Computed values

Q: What does DFT-PBEsol give for a RuMnCrSb(110) slab (F-43m) (6.5 Å film) (remark: doubtful: the cells may be in different spin or electronic states, so their differences needn't come from the stated change)?
A: The magnetic moment is 1.6 μB/atom.

Task: estimate the DFT-PBEsol result for a ScYSe2(11-20) slab (R3m) (7.6 Å film).
Answer: WF 3.2 eV

Task: estimate the vdW-DF-cx result for ZrSc2S3 (P63/mmc).
Answer: DOS near EF (about ±0.4 eV) 0.476 states/eV per atom

Task: estimate the HSE06+D3(BJ) result for a neutral missing selenium atom (V_Se) (site 1 of 5) in SnZr4Se5Te5 (P3m1) (45-atom cell, from the pure elements) (remark: doubtful: it includes the strain energy of another functional's geometry).
Answer: energy of formation 4.1 eV

Task: estimate the HSEsol result for AlGa2InP4 (Amm2).
Answer: computed largest Eg near the Fermi energy 2.027 eV and computed energy separation between the highest filled and lowest empty states 2.027 eV

Task: estimate the MACE-MPA-0 (machine-learned potential) result for SnAg6Mg8 (R-3).
Answer: lowest zone-centre optic mode frequency (negative when imaginary) 49.23 cm⁻¹

Task: estimate the DFT-r2SCAN result for Sn3AuCa3Ge2 (P-62m).
Answer: unit-cell parameter a 7.584 Å, lattice constant c 4.458 Å, ρ_calc 6.122 g/cm3, mean NN distance 2.949 Å and smallest interatomic separation 2.877 Å

Task: estimate the DFT-HSE06 result for an Al5P2As2Sb(010) slab (Cm) (8.0 Å film).
Answer: computed band gap 1.7 eV

Q: What does DFT-r2SCAN give for Sc substituting for In (site 1 of 2) in InSb-IV (Cmcm) (1 in 12)?
A: The DOS near EF (about ±0.4 eV) is 0.352 states/eV per atom.

Q: What does DFT-HSE06 give for MgCuO2 (Cmme)?
A: The DOS near EF (about ±0.4 eV) is 0.190 states/eV per atom.

Task: estimate the DFT-HSE06 result for a (001) film of MoIr2 (about 11 Å thick ({0001} on the underlying hexagonal axes), with Ni for the outermost Ir).
Answer: computed band gap 0.0 eV

Q: What does PET-OMat-S (machine-learned potential) give for NiAgCu2Al6 (P3m1)?
A: The atomic volume is 15 A^3/atom.

Task: estimate the HISS result for a nanosheet of PdSeO3 (C2/m) (2 layers).
Answer: valence band maximum below the vacuum level 6.9 eV

Q: What does DFT-r2SCAN give for indium incorporated on the tin sublattice (In_Sn) (site 6 of 6) in Sn6CGe5 (P1) (1 in 12)?
A: The DOS near EF (about ±0.4 eV) is 0.156 states/eV per atom.

Q: What does TM give for MoWCr2N4 (P3m1) (remark: doubtful: it includes the strain energy of another functional's geometry)?
A: The formation enthalpy is -0.5 eV/atom.

Task: estimate the PET-MAD-S 1.6 (machine-learned potential) result for CuRhZrSi2 (I-4m2).
Answer: atomic volume 15 A^3/atom